formula & system & functional & remark & result \\
\hline
CH$_{2}$CHCHCH$_{2}$O/Rh(111) & - & r²SCAN+rVV10//rev-vdW-DF2 & the same calculation in rev-vdW-DF2 missed its lab check; the slab's lower magnetic state isn't used & formation energy relative to CH$_{4}$(g), H$_{2}$O(g) and H$_{2}$(g) 3.45 eV \\
NH$_{2}$ on the (111) surface of iridium precovered with 3.9 NH species per nm² & periodic surface cell of 1.03 square nanometres & r²SCAN+rVV10//rev-vdW-DF2 & the same calculation in rev-vdW-DF2 missed its lab check on clean surfaces; the layer has a lower arrangement that the search missed; the search may have missed a lower arrangement of the layer & formation energy (reference species: NH$_{3}$(g), H$_{2}$(g)) -0.19 eV; E$_{ads}$ − E$_{ads}$(clean surface), positive if weaker 0.42 eV \\
CH$_{3}$C(CH)N/W(110) & - & r²SCAN+rVV10//rev-vdW-DF2 & the same calculation in rev-vdW-DF2 missed its lab check & formation energy relative to CH$_{4}$(g), NH$_{3}$(g) and H$_{2}$(g) 0.94 eV \\
N_O in amorphous In-Ga-Zn-O (In:Ga:Zn = 3:1:1) & on O site, pre-defect bond distances 2.07 Å to Zn and 2.12/2.16/2.22 Å to In, E$_{C}$ − E$_{F}$ = 0, w.r.t. ½N$_{2}$ and ½O$_{2}$ & DFT (r2SCAN) & a learned potential made the glass; not checked against measurements, and a related check on crystals missed; one site in one model & E^f (q = +1) 5.54 eV; E^f (q = -1) 4.25 eV \\
CH$_{3}$C(O)CHC(CH$_{2}$)O/Co(0001) & - & RPBE//rev-vdW-DF2 & the same calculation in rev-vdW-DF2 missed its lab check & formation energy relative to CH$_{4}$(g), H$_{2}$O(g) and H$_{2}$(g) 7.28 eV \\
chlorine interstitial in melt-quenched amorphous InGaZnO$_{4}$ (270 K/ps) & averaged across sites, E$_{F}$ at the CBM, relative to half the Cl$_{2}$ energy & HSE06 (relaxed in HSE06) & a learned potential made the glass; not checked against measurements & E^f (q = -1) -1.09 eV \\
Ni(CH3N(CH2)CH2CH2N(CH3)CH3) adsorbed on Al/Ni-terminated NiAl(110) & - & RPBE//rev-vdW-DF2 & the same calculation in rev-vdW-DF2 missed its lab check & formation energy ΔE$_{f}$ with respect to solid nickel and gaseous CH$_{4}$, NH$_{3}$ and H$_{2}$ 8.21 eV \\
F on O's site in amorphous In-Ga oxide (In:Ga = 1:1) & at an O site originally bonded to Ga at 1.83 Å, In at 2.11 Å, In at 2.16 Å, Fermi level at the conduction band minimum, against ½F2 and ½O2 & HSE06 (relaxed in HSE06) & a learned potential made the glass; not checked against measurements; one site in one model; includes a lasting rearrangement of the glass & E^f (q = -1) 0.48 eV \\
CN* on Si-terminated t-MoSi$_{2}$(112) & - & r²SCAN+rVV10//rev-vdW-DF2 & the same calculation in rev-vdW-DF2 missed its lab check & formation energy relative to CH$_{4}$(g), NH$_{3}$(g) and H$_{2}$(g) 2.59 eV \\
F_O in amorphous In-Zn oxide (In:Zn = 1:1) & O site with Zn–O = 1.95 Å and In–O = 2.05, 2.11 Å before defect formation, E$_{F}$ = E$_{CBM}$, chemical potentials from ½F$_{2}$ and ½O$_{2}$ & HISS & a learned potential made the glass; not checked against measurements; one site in one model & E^f (q = +1) -1.10 eV \\
PH2 adsorbed on Ru(0001) & - & rev-vdW-DF2 & this method missed its lab check & formation energy (reference species: PH$_{3}$(g), H$_{2}$(g)) -2.22 eV \\
CH$_{2}$NCH/NiSi$_{2}$(111) (Si-terminated) & - & optB88-vdW//rev-vdW-DF2 & the same calculation in rev-vdW-DF2 missed its lab check; the surface itself rearranges & formation energy relative to CH$_{4}$(g), NH$_{3}$(g) and H$_{2}$(g) 2.84 eV \\
SiH$_{3}$ adsorbed on the Mo(110) surface precovered with 10.7 × 10^14 O atoms/cm² & periodic surface cell of 1.12 square nanometres & rev-vdW-DF2 & this method missed its lab check on clean surfaces; the layer rearranges into a higher form than its reference, and a lower one may exist; an adsorbed state may be short-lived; the layer has a lower arrangement that the search missed & formation energy (reference species: SiH$_{4}$(g), H$_{2}$(g)) -1.26 eV; E$_{ads}$ − E$_{ads}$(clean surface), positive if weaker 0.85 eV \\
F_O in amorphous Ga-Zn oxide (Ga:Zn = 1:1) & relative to half a molecule each of F$_{2}$ and O$_{2}$, electron chemical potential at the CBM, O site with original nearest neighbours Ga at 1.83, 1.84 Å and Zn at 1.98 Å & DD-PBE0 & a learned potential made the glass; not checked against measurements; one site in one model & E^f (q = +1) 1.12 eV; E^f (q = -1) 0.30 eV \\
N_O in amorphous In-Ga-Zn-O (In:Ga:Zn = 1:2:1) & O site with Ga–O = 1.86 Å and In–O = 2.06, 2.16 Å before defect formation, E$_{F}$ = E$_{CBM}$, chemical potentials from ½N$_{2}$ and ½O$_{2}$ & DFT (r2SCAN) & a learned potential made the glass; not checked against measurements, and a related check on crystals missed; one site in one model; may include the glass's own relaxation & E^f (q = +1) 5.51 eV; E^f (q = -1) 4.13 eV \\
CH2 adsorbed on Si-terminated C49-TiSi2(021) (axes a < c < b) & - & optB88-vdW//rev-vdW-DF2 & the same calculation in rev-vdW-DF2 missed its lab check & formation energy (reference species: CH$_{4}$(g), H$_{2}$(g)) 0.57 eV \\
Zn(C$_{2}$H$_{5}$)/Ni(111) & - & r²SCAN+rVV10//rev-vdW-DF2 & the same calculation in rev-vdW-DF2 missed its lab check & formation energy relative to Zn(s), CH$_{4}$(g) and H$_{2}$(g) 0.89 eV \\
interstitial-type H defect near the boundary of non-crystalline ZrO$_{2}$ on non-crystalline SiO$_{2}$ & host a-SiO$_{2}$, depth from interface 1: 0.8 Å, bonded neighbors: 1 O at q = +1, 1 Zr at q = -1, Fermi level: VBM of a-ZrO$_{2}$, reservoir: H$_{2}$ molecules & HISS & one site in one model; its depth differs with its charge; not checked against measurements & defect formation energy E$_{f}$ for q = +1 -3.70 eV \\
Al(CH$_{3}$)$_{3}$F/Al$_{3}$Ti(110) (Al-terminated) & - & r²SCAN+rVV10//rev-vdW-DF2 & the same calculation in rev-vdW-DF2 missed its lab check & formation energy ΔE$_{f}$ with respect to solid aluminum and gaseous CH$_{4}$, HF and H$_{2}$ -0.50 eV \\
interstitial O near the interface of amorphous HfO2 on amorphous InGaZnO4 & 1.8 Å into the amorphous HfO2 from interface 1, bonded to 3 Hf at charge +2, bonded to 1 Ga + 2 Hf + 1 In at charge -2, Fermi level at the VBM of amorphous InGaZnO4, against O2 molecules & hybrid DFT (HSE06) & one site in one model; the defect moves or rebonds away from this site; not converged with the cell's size; not checked against measurements & defect formation energy E$_{f}$ for q = +2 -2.53 eV \\
SiCl2N(CH3)2 adsorbed on Si-terminated MnP-type RhSi(011) (axes b < a < c) & - & r²SCAN+rVV10//rev-vdW-DF2 & the same calculation in rev-vdW-DF2 missed its lab check & formation energy w.r.t. CH$_{4}$(g), NH$_{3}$(g), SiH$_{4}$(g), HCl(g) and H$_{2}$(g) -2.43 eV \\
amorphous indium gallium zinc oxide (In:Ga:Zn = 3:2:1 in atomic ratio) with interstitial oxygen & at a site where it rests at charge 0 as a peroxide ion, with O bonded to Ga at 1.97 Å, Ga at 2.02 Å, Zn at 2.15 Å, and O bonded to In at 2.18 Å, Zn at 2.24 Å, Fermi level at the conduction band minimum, against ½O2 & hybrid DFT (HSE06) & a learned potential made the glass; not checked against measurements, and a related check on crystals missed; one site in one model & E^f (q = 0) 0.96 eV; E^f (q = -2) -0.40 eV \\
amorphous indium gallium zinc oxide (In:Ga:Zn = 4:2:3 in atomic ratio) with interstitial fluorine & site of a twofold-coordinated fluoride anion at charge -1, F–Ga and F–In distances of 2.14 and 2.16 Å respectively, Fermi energy at the conduction band edge, with respect to ½F$_{2}$ & hybrid DFT (HSE06) & a learned potential made the glass; not checked against measurements; one site in one model & E^f (q = -1) -3.48 eV \\
Cl_O in amorphous In-Zn oxide (In:Zn = 1:2) & O site with Zn–O = 1.88 Å and In–O = 2.03, 2.05 Å before defect formation, E$_{F}$ = E$_{CBM}$, chemical potentials from ½Cl$_{2}$ and ½O$_{2}$ & HSE06 (relaxed in HSE06) & a learned potential made the glass; not checked against measurements; one site in one model; the ion has left its site, so it's more like an interstitial near a neutral vacancy; includes a lasting rearrangement of the glass & E^f (q = -1) 2.55 eV \\
SiCl$_{2}$N(CH$_{3}$)$_{2}$ on the silicon-terminated IrSi(011) surface, Miller index referred to axes b < a < c & - & optB88-vdW//rev-vdW-DF2 & the same calculation in rev-vdW-DF2 missed its lab check & formation energy w.r.t. CH$_{4}$(g), NH$_{3}$(g), SiH$_{4}$(g), HCl(g) and H$_{2}$(g) -2.76 eV \\
interstitial-type H defect near the boundary of non-crystalline HfO$_{2}$ on non-crystalline In$_{2}$O$_{3}$ & host a-HfO$_{2}$, depth from interface 2: 3.0 Å, bonded neighbors: 1 O at q = +1, 3 Hf at q = -1, Fermi level: VBM of a-In$_{2}$O$_{3}$, reservoir: H$_{2}$ molecules & hybrid DFT (HSE06) & one site in one model; not converged with the cell's size; not checked against measurements & defect formation energy E$_{f}$ for q = -1 4.10 eV \\
Ta(HI)N adsorbed on N-terminated ε-TaN(10-11) & - & RPBE//rev-vdW-DF2 & the same calculation in rev-vdW-DF2 missed its lab check & formation energy ΔE$_{f}$ with respect to solid tantalum and gaseous HI, NH$_{3}$ and H$_{2}$ -0.30 eV \\
Co(CO)2(NO) adsorbed on Co/Si-terminated CoSi2(110) & - & optB88-vdW//rev-vdW-DF2 & the same calculation in rev-vdW-DF2 missed its lab check & formation energy relative to Co(s), CH$_{4}$(g), H$_{2}$O(g), NH$_{3}$(g) and H$_{2}$(g) 4.42 eV \\
N on O's site in amorphous In-Ga-Zn oxide (In:Ga:Zn = 2:1:3) & at an O site originally bonded to Ga at 1.86 Å, Zn at 1.95 Å, Ga at 1.95 Å, Fermi level at the conduction band minimum, against ½N2 and ½O2 & DFT (r2SCAN) & a learned potential made the glass; not checked against measurements, and a related check on crystals missed; one site in one model & E^f (q = +1) 4.95 eV; E^f (q = -1) 3.83 eV \\
interstitial H near the interface of SiO2 on Si0.75Ge0.25(001) strained to Si & 5.4 Å into the amorphous SiO2 from interface 1, bonded to 1 O at charge +1, bonded to 1 Si at charge -1, Fermi level at the VBM of Si0.75Ge0.25, against H2 molecules & DFT (r2SCAN) & one site in one model; not checked against measurements & defect formation energy E$_{f}$ for q = +1 1.76 eV; defect formation energy E$_{f}$ for q = 0 2.25 eV \\
N on O's site in amorphous In-Ga-Zn oxide (In:Ga:Zn = 1:3:2) & at an O site originally bonded to Ga at 1.82 Å, Ga at 1.83 Å, Zn at 1.99 Å, Fermi level at the conduction band minimum, against ½N2 and ½O2 & DFT (r2SCAN) & a learned potential made the glass; not checked against measurements, and a related check on crystals missed; a single hole may be bound too weakly; one site in one model & E^f (q = 0) 4.65 eV \\
interstitial O near the interface of amorphous Al2O3 on amorphous InGaZnO4 & 2.3 Å into the amorphous Al2O3 from interface 1, bonded to 1 Al + 1 In + 1 O at charge +1, bonded to 2 Al + 1 In at charge -2, Fermi level at the VBM of amorphous InGaZnO4, against O2 molecules & DFT (r2SCAN) & one site in one model; not checked against measurements & defect formation energy E$_{f}$ for q = +1 0.69 eV \\